Computed values

We ran r2SCAN on the (01-18) surface of Fe8Al3 [R-3m] and found that its surface energy is 2.3 J m-2.
We ran r2SCAN+rVV10 on the (11-1) surface of PbZrO4 [P2/c] and found that its surface energy is 1.3 J m-2.
We ran r2SCAN on the (1 0 0) facet of Nb2Ti2SrO6 [P4/mmm] and found that its surface energy is 1.3 J m-2.
When the (10-14) facet of PbTiB2O6 [R-3] is calculated with r2SCAN, the surface energy is 0.6 J m-2.